DFT results

At the PBEsol on r2SCAN geometries level, the model's 3 Ta atoms bonded to five N, one O and one Ta in the electrode in a stack of m-HfO2(001) between two TaN(001) contacts (remark: atoms' shifts narrowly missed their lab check; one small model of the interface; the stack has a lower, rebuilt form) shows a mean initial-state Ta 4f binding-energy shift (relative to the mean line inside the electrode) of 0.20 eV, a lowest initial-state Ta 4f binding-energy shift (relative to the mean line inside the electrode) of 0.15 eV and a highest initial-state Ta 4f binding-energy shift (relative to the mean line inside the electrode) of 0.25 eV.

According to PBEsol on r2SCAN geometries, the model's 2 Ta atoms bonded to five C in the electrode in a stack of m-HfO2(001) between two TaC(001) contacts (remark: atoms' shifts narrowly missed their lab check; one small model of the interface) has a mean initial-state Ta 4f binding-energy shift (relative to the mean line inside the electrode) of -0.18 eV, a lowest initial-state Ta 4f binding-energy shift (relative to the mean line inside the electrode) of -0.21 eV and a highest initial-state Ta 4f binding-energy shift (relative to the mean line inside the electrode) of -0.16 eV.

At the PBEsol on r2SCAN geometries level, the model's 29 Ta atoms bonded to six N in the electrode in a stack of amorphous SiO2 sandwiched between TaN(001) electrodes with 4.0 additional O atoms/nm² (remark: atoms' shifts narrowly missed their lab check; one small model of the interface) shows a mean initial-state Ta 4f binding-energy shift (relative to the mean line inside the electrode) of -0.09 eV, a lowest initial-state Ta 4f binding-energy shift (relative to the mean line inside the electrode) of -0.31 eV and a highest initial-state Ta 4f binding-energy shift (relative to the mean line inside the electrode) of 0.28 eV.